With r2SCAN+D3(BJ), we obtain for oxygen (P4_2/mnm) a largest single-site spin moment (m_max) of 0.659 Bohr magnetons.
Calculations on Cu2CrScO4 (C2/m) with AM05+U yield a largest single-site spin moment (m_max) of 3.037 Bohr magnetons.
With MN12-SX, we obtain for VSe (P63/mmc) (+2% uniaxial strain along [0001]) (remark: not the ground state) a largest single-site spin moment (m_max) of 2.640 Bohr magnetons.
With HSE06, we obtain for GeMoO4 (I4_1md) a largest single-site spin moment (m_max) of 1.264 Bohr magnetons.
With BEEF-vdW, we obtain for SrRuTeO6 (P312) (-1.6% uniaxial strain along [0001]) a largest single-site spin moment (m_max) of 1.473 Bohr magnetons, a strain energy of 1.229 meV per atom and a σ (uniaxial, tension positive) of -1.386 GPa.
Calculations on Ba2GdTaO6 (Fm-3m) (on the lattice of Ba2ScTaO6) with DD-r2SCANH yield a largest single-site spin moment (m_max) of 6.889 Bohr magnetons.
Calculations on La2CoNiO6 (R-3) (+2.4% shear strain between [11-20] and [1-100]) with HISS yield a largest single-site spin moment (m_max) of 1.695 Bohr magnetons, a strain energy of 1.557 meV per atom and a shear stress component of 1.883 GPa.
With LDA, we obtain for ZrMn2O6 (P-31m) (at 10 GPa) (remark: not the ground state) a largest single-site spin moment (m_max) of 2.318 Bohr magnetons.
Calculations on NiCuC4N4 (Cmcm) with CAM-B3LYP yield a largest single-site spin moment (m_max) of 0.739 Bohr magnetons.
Calculations on CaOsRuO6 (P312) (on the lattice of SrOsRuO6) with LDA yield a largest single-site spin moment (m_max) of 0.000 Bohr magnetons.
Calculations on CsLiMnTe2 (I-4m2) (+1.6% biaxial strain in the (001) plane, other dimensions held) with LDA+U+SOC (remark: not the ground state) yield a largest single-site spin moment (m_max) of 4.531 Bohr magnetons and a largest orbital moment magnitude on any atom of 0.017 Bohr magnetons.
With AM05, we obtain for manganese hexafluorozirconate (Fm-3m) (on the lattice of MnTiF6) a largest single-site spin moment (m_max) of 4.528 Bohr magnetons.